Calculated properties

PET-OMat-S (machine-learned potential) predicts that orthorhombic TaW3Mo2 in Amm2, #38 (under +2.25% shear between [100] and [001]) has a ΔE vs. the undeformed cell of 2.560 meV/atom and a τ_shear of 2.259 GPa.
CHGNet 0.3.0 (machine-learned potential) predicts that orthorhombic Mg6CdZnSe8 in Cmmm, #65 (+1% biaxial strain in (100), no Poisson relaxation) has a ΔE vs. the undeformed cell of 1.481 meV/atom and an average in-plane stress (tensile positive) of 1.064 GPa.
PBEsol predicts that tetragonal ordered Sc0.5Al0.5N in P4/mmm, #123 (biaxial ε∥ = -2.4%, (100) plane) has a ΔE vs. the undeformed cell of 20.52 meV/atom and an average in-plane stress (tensile positive) of -14.05 GPa.
MEAM (force field) gives fct FePt (biaxial ε∥ = +1.5%, (001) plane) a ΔE vs. the undeformed cell of 3.392 meV/atom and an average in-plane stress (tensile positive) of 2.636 GPa.
MACE-MPA-0 (machine-learned potential) predicts that orthorhombic Cu12Sn2SiGe in Fmm2, #42 (-3% biaxial strain in (010), no Poisson relaxation) has a ΔE vs. the undeformed cell of 22.51 meV/atom and an average in-plane stress (tensile positive) of -9.734 GPa.
GFN1-xTB (tight binding) predicts that CoNiSi4 in C2/m (-1.5% biaxial strain in the (010) plane) has a ΔE vs. the undeformed cell of 3.569 meV/atom and an average in-plane stress (tensile positive) of -2.785 GPa.
r²SCAN predicts that a free-standing 2D crystal of ordered W0.5Mo0.5S2 (in-plane strain: +2%, biaxial) has a ΔE vs. the undeformed cell of 12.26 meV/atom and a mean in-plane 2D stress (positive = tensile) of 3.397 N/m.
PBEsol+D3(BJ) predicts that orthorhombic Ba2ZnBi2 in Ibam, #72 (biaxial ε∥ = -3%, (010) plane) has a ΔE vs. the undeformed cell of 20.22 meV/atom and an average in-plane stress (tensile positive) of -3.291 GPa.
MACE-MPA-0 (machine-learned potential) predicts that InGa2AlSb4 in R3m (-1% uniaxial strain along [11-20]) has a ΔE vs. the undeformed cell of 0.614 meV/atom and an axial stress under uniaxial loading (tensile positive) of -0.629 GPa.
CHGNet 0.3.0 (machine-learned potential) gives fluorite-type SrCl2 in Fm-3m, #225 (biaxial ε∥ = +1%, (001) plane) a ΔE vs. the undeformed cell of 1.143 meV/atom and an average in-plane stress (tensile positive) of 0.613 GPa.
PET-OMat-S (machine-learned potential) gives rammelsbergite (NiAs2) in Pnnm, #58 (+1.2% axial strain in the [010] direction) a ΔE vs. the undeformed cell of 1.439 meV/atom and an axial stress under uniaxial loading (tensile positive) of 2.423 GPa.
PBEsol gives a free-standing 2D crystal of ScGe2SbS5 (in-plane strain: +0.5%, biaxial) a ΔE vs. the undeformed cell of 0.405 meV/atom and a mean in-plane 2D stress (positive = tensile) of 0.933 N/m.
PET-OMAD-S (machine-learned potential) predicts that orthorhombic ordered In0.5Sc0.5N in Pna2_1, #33 (-2.4% axial strain in the [100] direction) has a ΔE vs. the undeformed cell of 2.940 meV/atom and an axial stress under uniaxial loading (tensile positive) of -2.690 GPa.
EAM (force field) predicts that rhombohedral Co2PdNi2 in R-3m, #166 (+2% biaxial strain in (0001), no Poisson relaxation) has a ΔE vs. the undeformed cell of 10.70 meV/atom and an average in-plane stress (tensile positive) of 6.770 GPa.
r²SCAN gives triclinic Sc8InGaAl2N12 in P-1, #2 (biaxial ε∥ = -4.5%, (001) plane) a ΔE vs. the undeformed cell of 79.02 meV/atom and an average in-plane stress (tensile positive) of -28.00 GPa.
Stillinger-Weber (force field) predicts that tetragonal ordered Cd0.2Zn0.8Se in I-4m2, #119 (under +2.25% shear between [110] and [001]) has a ΔE vs. the undeformed cell of 1.139 meV/atom and a τ_shear of 0.712 GPa.